Computed values

bixbyite diindium trioxide (Ia3̄, #206), O monovacancy (V(O)), charge state +2; r2SCAN (remark: such values missed their lab check, which had only other elements); In 3d binding energy shift relative to defect-free bulk in the initial-state approximation (single atom 2.3 Å from the defect centre) 1.14 eV; initial-state In 3d core-level binding-energy shift relative to the perfect crystal (single atom 2.4 Å from the defect center, lower value of the 2 inequivalent sites at that distance) 0.98 eV; initial-state chemical shift of the indium 3d binding energy, referenced to the perfect lattice, for the atom with the higher value of 2 distinct kinds lying 2.4 Å from the centre of the defect 1.17 eV; In 3d binding energy shift relative to defect-free bulk in the initial-state approximation (single atom 2.5 Å from the defect centre) 1.05 eV